First-principles data

crystal & system & functional & remark & ⁷¹Ga quadrupolar coupling constant C_Q [MHz] \\
\hline
amorphous In-Ga mixed oxide with a molar In-to-Ga ratio of 1:2 & Ga atom (bonded to 5 O; to 4 O without the defect; 3.24 Å from the defect) at an O vacancy (charge +2; the missing O was bonded to 1 In and 2 Ga; nearest metals In at 2.4 Å, Ga at 2.5 Å, Ga at 2.6 Å, Ga at 2.8 Å and Ga at 3.2 Å) & LAK on r2SCAN geometries & such values missed their lab check; a learned potential made the glass; includes a lasting rearrangement of the glass & 22.9 \\
amorphous In-Ga mixed oxide with a molar In-to-Ga ratio of 1:5 & Ga atom (bonded to 4 O; 2.89 Å from the defect) at an O vacancy holding one H (charge -1; as H on metal; the missing O was bonded to 1 In and 2 Ga; nearest metals Ga at 1.6 Å, In at 1.7 Å, Ga at 2.2 Å, Ga at 3.3 Å and In at 3.4 Å) & LAK on r2SCAN geometries & such values missed their lab check; a learned potential made the glass; metals trap two of the electrons, and in HSE06 such forms are almost never as stable as charge +1; includes a lasting rearrangement of the glass & 7.2 \\